DFT results

Q: What does DFT-r2SCAN give for neutral Zr$_{\mathrm{Ag}}$ in intermetallic Zr$_{2}$AuAg in P4mm (simulation box of 32 atoms)?
A: The largest displacement of a host atom is 0.087 Å.